Crystal, Symmetry, Theory, Average distance from C to its 6 nearest neighbors [Å]
SnGeCSiO8, Imm2, PBEsol, 2.245
Nb8CN5, C222, LDA, 2.147